a (101̄3)-oriented Ba₂AgAsSe surface (P6₃/mmc) was studied in r2SCAN+rVV10, where its E_surf equals 0.80 J/m^2.
a (210)-oriented Ba₂BiScO₆ surface (Fm3̄m) was studied in r2SCAN meta-GGA, where its E_surf equals 1.07 J/m^2.
a (201)-oriented CsCuTeS₃ surface (P2₁3) was studied in r2SCAN+rVV10, where its E_surf equals 0.33 J/m^2.
a (101̄)-oriented CuNbO₃ surface (C2/m) was studied in r2SCAN+U+rVV10, where its E_surf equals 0.79 J/m^2.
Within r2SCAN+rVV10, a (111)-oriented RbCdCl₃ surface (Pnma) is found to have an E_surf of 0.37 J/m^2.
Within r2SCAN meta-GGA, a (110)-oriented Sc₃Ag₂Zn₂ surface (I4/mmm) is found to have an E_surf of 1.35 J/m^2.
Within r2SCAN+rVV10, a (105)-oriented BaMg₂Bi₂ surface (I4/mmm) is found to have an E_surf of 0.54 J/m^2.
a (13̄2)-oriented Hf₂Ta₄Rh₇Sb₇ surface (P1) was studied in r2SCAN meta-GGA (remark: may be polar), where its E_surf equals 1.77 J/m^2.